{"compound": "amorphous SiO2 with 4.1 OH per nm²", "system": "band of the antisymmetric Si-O stretch of O bonded to two Si (one mode per cell) at the reacting site after the step O-H* + SiMe3Cl → O-SiMe2Cl* + CH4, 1.5 nm² cell", "method": "r²SCAN+rVV10", "remark": "such values missed their lab check in r2SCAN+rVV10; one small patch, and a learned potential made the glass; the product may have lower forms", "harmonic vibrational frequency [cm⁻¹]": 1146, "harmonic frequency of the deuterated isotopologue (D replacing H) [cm⁻¹]": 1148}
{"compound": "diamond cubic elemental silicon", "system": "substitutional As atom next to the C interstitial, charge +1, C1 symmetry, local vibrational mode: the highest of 2", "method": "r2SCAN", "harmonic frequency [cm⁻¹]": 976, "ω_harm (64-site cell, 1 k-point) [cm⁻¹]": 992, "harmonic frequency with ¹³C substituted for ¹²C at the defect C atom [cm⁻¹]": 945, "harmonic LVM frequency ω with one ³⁰Si instead of ²⁸Si at a distance of 1.78 Å from the defect C atom [cm⁻¹]": 973}
{"compound": "(0001)-oriented β-Si3N4 with 6.0 NH2 and 6.0 NH surface species per nm²", "system": "band of the bend of NH bonded to two Si (the higher in wavenumber of 2 such; 2 modes per cell) at the reacting site after the step N-H* + SiMe2(NMe2)2 → N-SiMe(NMe2)2* + CH4, 1.5 nm² cell", "method": "PBEsol", "remark": "such values missed their lab check in r2SCAN+rVV10; the product may have lower forms", "mean harmonic wavenumber weighted by IR intensity [cm⁻¹]": 1171}
{"compound": "(0001) face of 4H-SiC with each surface silicon capped by a single hydrogen atom", "system": "band of the Si-H stretch of SiH bonded to three C (4 modes per cell) at the reacting site before the step Si-H* + SiMe3(NMe2) → Si-SiMe3* + HNMe2, 1.0 nm² cell", "method": "rev-vdW-DF2", "mean harmonic wavenumber weighted by IR intensity [cm⁻¹]": 2115}
{"compound": "hydroxylated α-Al2O3(1-102), with 4.1 terminal OH and 4.1 bridging OH per nm²", "system": "band of the O-H stretch of OH bonded to Al (5 modes per cell), 1.2 nm² cell", "method": "PBEsol", "remark": "such values missed their lab check in r2SCAN+rVV10", "mean harmonic wavenumber weighted by IR intensity [cm⁻¹]": 3755}
{"compound": "diamond-cubic germanium", "system": "H interstitial next to the O interstitial, at the measured lattice, charge +1, C2 symmetry, local vibrational mode: the 3rd highest of 5", "method": "RPBE", "ω_harm (64-site cell, 1 k-point) [cm⁻¹]": 593}
{"compound": "baddeleyite-type hafnium dioxide", "system": "F interstitial next to the H interstitial, charge 0, C1 symmetry, local vibrational mode: the 2nd highest of 2, a bend or wag of H across its bond to O", "method": "PBEsol at r²SCAN's lattice", "harmonic frequency [cm⁻¹]": 892}